First-principles data

hydroxyl-terminated wurtzite ZnO(0001) with bridging OH at a surface density of 5.6 nm⁻², surface Zn atom (bonded to 3 O, and to O of the adsorbate; 1.2 Å below the adsorbate-free surface's top heavy atom) beside the adsorbed product of the step O-ZnEt* + H2O → O-Zn(OH)* + C2H6 (earlier: ZnEt2 binds at O-H and loses Et as C2H6), surface concentration Γ = 0.92 nm⁻² by r2SCAN+rVV10 (remark: the slab has an unscreened polarization field; the product may have lower forms) -> shortest Zn–O bond length 1.98 Å, Zn-O bond length (max) 2.02 Å, d(Zn–O_ads) 2.04 Å
pristine am-InGaZnO4 surface, surface Zn atom (bonded to 3 O, and to C of the adsorbate; 0.9 Å below the adsorbate-free surface's top heavy atom) beside intact adsorbed GaEt3, surface concentration Γ = 0.86 nm⁻² by r2SCAN+rVV10 (remark: one small patch, and a learned potential made the glass; partly dissociated, with a bond stretched by over 18%; at best metastable, as a reacted form is lower) -> shortest Zn–O bond length 1.88 Å, Zn-O bond length (max) 2.10 Å, d(Zn–C_ads) 2.05 Å